DFT results

Task: estimate the PBEsol ΔSCF on r²SCAN+rVV10 geometries result for a surface Si atom (bonded to 3 O, and to O of the adsorbate; 2.3 Å below the adsorbate-free surface's top heavy atom) beside reacted atomic O (turned into CH3O (with CH3 from the slab, on Si)) on low-cristobalite SiO₂(101) with surface Si–CH₃ species at an areal density of 4.9 nm⁻² (θ = 0.61 nm⁻²) (remark: its lab check passed, but had no case like this; other products may be lower).
Answer: Si 2p3/2 BE (vs. E_vac of the adsorbate-free surface, one-point calibration to experiment) 107.28 eV and Si 2p3/2 chemical shift referenced to the substrate's own Si 2p3/2 line 0.06 eV

Task: estimate the RPBE ΔSCF on r²SCAN+rVV10 geometries result for a Si atom (in SiH; bonded to H, and to 3 Ir of the surface; one of 2 alike) of reacted Si2H6 (split into H2Si2 (on Ir) and 4 × H (on Ir)) on pristine iridium (111) substrate (θ = 0.98 nm⁻²) (remark: its lab check passed, but had no case like this; other products may be lower).
Answer: Si 2p3/2 BE (vs. E_F, one-point calibration to experiment) 99.84 eV

Q: What does RPBE ΔSCF on r²SCAN+rVV10 geometries give for a surface Si atom (bonded to 4 Ti, and to Ge of the adsorbate; 0.1 Å above the adsorbate-free surface's top heavy atom) beside reacted GeH4 (split into GeH3 (on Si and Ti) and H (on Si and Ti)) on pristine C54 TiSi₂(001) (θ = 0.64 nm⁻²) (remark: its lab check passed, but had no case like this; the thin slab distorts; the surface is metastable, as it has a lower form; other products may be lower)?
A: The Si 2p3/2 BE (vs. E_F, one-point calibration to experiment) is 99.39 eV and the Si 2p3/2 chemical shift referenced to the substrate's own Si 2p3/2 line is 0.31 eV.

Task: estimate the r²SCAN ΔSCF on r²SCAN+rVV10 geometries result for a Si atom (bonded to 4 O) of intact adsorbed Si(OEt)4 on bare Rh(111) (coverage 1.01 per nm²) (remark: its lab check passed, but had no case like this; the hole is probably overscreened in this small cell).
Answer: Si 2p3/2 BE (vs. E_F, one-point calibration to experiment) 103.26 eV

Task: estimate the HSE06 ΔSCF on r²SCAN+rVV10 geometries result for a Si atom (in ClH3NSi; bonded to H, N and Cl, and to N of the surface) of the adsorbed product of the step N-SiHCl2* + NH3 → N-SiHCl(NH2)* + HCl (earlier: SiHCl3 binds at N-H and loses Cl as HCl) on NH₂- and NH-covered beta-phase Si₃N₄(0001) (6.0 and 6.0 per nm², respectively) (θ = 0.67 nm⁻²) (remark: its lab check passed, but had no case like this; the product may have lower forms).
Answer: Si 2p3/2 BE (vs. E_vac of the adsorbate-free surface, one-point calibration to experiment) 106.15 eV and Si 2p3/2 chemical shift referenced to the substrate's own Si 2p3/2 line 1.47 eV

Task: estimate the PBEsol ΔSCF on r²SCAN+rVV10 geometries result for a Si atom (in C5H16NSi, which has no bond to the surface; bonded to 3 C and N) of reacted SiMe3(NMe2) (turned into C5H16NSi (with H from the slab, with no bond to the surface)) on hydroxylated (001) face of anatase-phase TiO₂ bearing 4.7 terminal OH groups per square nanometer (θ = 0.78 nm⁻²) (remark: its lab check passed, but had no case like this; the real surface's full reconstruction is left out; other products may be lower).
Answer: Si 2p3/2 BE (vs. E_vac of the adsorbate-free surface, one-point calibration to experiment) 107.28 eV

Q: What does RPBE ΔSCF on r²SCAN+rVV10 geometries give for a Si atom (in Cl4Si2; bonded to 2 Cl and Si, and to O of the surface; one of 2 alike) of reacted Si2Cl6 (split into Cl4Si2 (on O) and 2 × Cl (on Mo)) on Mo(110)-(2×1) with 0.5 ML of O in threefold hollow sites (θ = 0.89 nm⁻²) (remark: its lab check passed, but had no case like this; other products may be lower)?
A: The Si 2p3/2 BE (vs. E_F, one-point calibration to experiment) is 102.44 eV.

Q: What does PBEsol ΔSCF on r²SCAN+rVV10 geometries give for a Si atom (bonded to 4 Cl, and to 2 O of the surface) of intact adsorbed SiCl4 on non-crystalline InGaZnO₄ carrying 6.9 OH per nm² of surface (θ = 0.86 nm⁻²) (remark: its lab check passed, but had no case like this; one small patch, and a learned potential made the glass; the surface is metastable, as it has a lower form; at best metastable, as a reacted form is lower)?
A: The Si 2p3/2 BE (vs. E_vac of the adsorbate-free surface, one-point calibration to experiment) is 107.97 eV.

Q: What does PBEsol ΔSCF on r²SCAN+rVV10 geometries give for a Si atom (bonded to C and 3 Cl) of gaseous trichloro(methyl)silane (SiMeCl3) (isolated, in vacuum)?
A: The E_B(Si 2p3/2) (E_vac = 0, calibrated to one experimental line) is 109.01 eV and the Si 2p3/2 chemical shift referenced to the silicon atom bonded to 4 H in the free SiH₄ molecule is 1.91 eV.

Q: What does r²SCAN ΔSCF on r²SCAN+rVV10 geometries give for a surface Si atom (bonded to Si and 2 Ge, and to O of the adsorbate; 0.1 Å below the adsorbate-free surface's top heavy atom) beside reacted hexafluoroacetylacetone (enol) (turned into C5H3F6O2 (with H from the slab, on Si)) on (100)-oriented Si₀.₅Ge₀.₅ in the 2×1 dimer reconstruction with one chemisorbed H at every dimer atom (θ = 0.82 nm⁻²) (remark: its lab check passed, but had no case like this; one random arrangement of the alloy; other products may be lower)?
A: The Si 2p3/2 BE (vs. E_vac of the adsorbate-free surface, one-point calibration to experiment) is 104.93 eV, the Si 2p3/2 chemical shift referenced to the substrate's own Si 2p3/2 line is 0.98 eV, the initial-state contribution to the Si 2p3/2 core-level shift relative to the substrate peak is 0.67 eV and the Si 2p3/2 final-state shift vs. the substrate line is 0.31 eV.

Q: What does HSE06 ΔSCF on r²SCAN+rVV10 geometries give for a Si atom (bonded to 4 I) of intact adsorbed SiI4 on bare Si(100), with buckled dimers (p(2×2)) (coverage 0.85 per nm²) (remark: its lab check passed, but had no case like this; at best metastable, as a reacted form is lower; less sure, as electrons probably drifted into a level that the hole pulls down)?
A: The Si 2p3/2 BE (vs. E_vac of the adsorbate-free surface, one-point calibration to experiment) is 107.17 eV and the Si 2p3/2 chemical shift referenced to the substrate's own Si 2p3/2 line is 2.88 eV.

Q: What does PBEsol ΔSCF on r²SCAN+rVV10 geometries give for a Si atom (in Cl4Si2; bonded to 2 Cl and Si, and to O of the surface; one of 2 alike) of reacted Si2Cl6 (split into Cl4Si2 (on Hf and O) and 2 × Cl (on Hf)) on bare (1̄11) surface of monoclinic HfO₂ (θ = 0.76 nm⁻²) (remark: its lab check passed, but had no case like this; other products may be lower)?
A: The Si 2p3/2 BE (vs. E_vac of the adsorbate-free surface, one-point calibration to experiment) is 107.87 eV.